Computed values

* Ti6Ga2O (No. 225): HSE06 (remark: doubtful) m_h* (harmonic average over directions) 1.092 m_0
* InSeF (C2/m): BEEF-vdW (remark: doubtful) m_h* (harmonic average over directions) 0.771 m_0
* BaHSeBr (No. 36): r2SCAN m_h* (harmonic average over directions) 1.683 m_0
* Mg2Hg4SeS5 (No. 1): HSE06 m_h* (harmonic average over directions) 0.326 m_0, enthalpy of mixing ΔH_mix from the Cm end members MgHg2S3 and MgHg2Se3 5.405 meV atom⁻¹